[HSE06] Cu2SiSe2S [Cmc21]: conduction-band effective mass = 0.20 mₑ
[PBEsol] ordered Cd0.125Zn0.875Te [P3m1]: conduction-band effective mass = 0.08 mₑ
[HLE16] Rb2HgSnSe4 [I-42m], on the lattice of K2HgSnSe4 (remark: doubtful): conduction-band effective mass = 0.65 mₑ
[r2SCAN] YNbSe4 [I41/a]: conduction-band effective mass = 1.05 mₑ
[r2SCAN+rVV10] monoclinic benzene (C6H6) [P21/c], under 1 GPa pressure: conduction-band effective mass = 1.28 mₑ
[LDA] BaP3 [P21/c]: conduction-band effective mass = 0.65 mₑ
[PBEsol] NaCaPbNbO6 [F-43m], using the NaSrPbNbO6 cell parameters: conduction-band effective mass = 0.30 mₑ
[PBEsol] YSc2Al2N5 [C2/m], -1% biaxial strain in the (001) plane (remark: doubtful): conduction-band effective mass = 0.35 mₑ